Within rev-vdW-DF2, CH2CH(CH2)O_ads on molybdenum (321) is found to have a d(C_ads–Mo_surf), shortest of 2.27 angstrom, a d(O_ads–Mo_surf), shortest of 2.08 angstrom, a r_max(C–H), adsorbate-internal bonds of 1.12 angstrom, a maximum C-C bond length within the adsorbate of 1.56 angstrom and a d(C–O) in the adsorbate of 1.49 angstrom.